Calculated properties

[r2SCAN] Pt3ScSr2As4 in P-4m2: per-atom electron population of the occupied As(4p) states = 3.9, As 4p-band center vs. EF (occupied states) = -3.82 eV